Computed values

| Compound | Theory | Remark | Log10 of the high-pressure rate constant in s⁻¹ (200 °C) | Log10 of the high-pressure rate constant in s⁻¹ (300 °C) | Log10 of the high-pressure rate constant in s⁻¹ (400 °C) |
|---|---|---|---|---|---|
| gas-phase reaction Cu(OtBu) → Cu(OH) + Me2C=CH2 | transition-state theory on ωB97M-V//PBE0-D3(BJ) | not checked against measurements; the program warned about an electronic state | -13.1 | -8.5 | -5.2 |